DFT results

CuIn3Sb2Te2 (P-4m2, #115) (-1% uniaxial strain along [100]) was studied in r²SCAN, where its wavenumber of the lowest-lying optical phonon at the Brillouin zone centre (negative if imaginary) equals 35.96 cm^-1. Ba4MgTe5 (I4/mmm) was studied in HSE06, where its wavenumber of the lowest-lying optical phonon at the Brillouin zone centre (negative if imaginary) equals -136.9 cm^-1.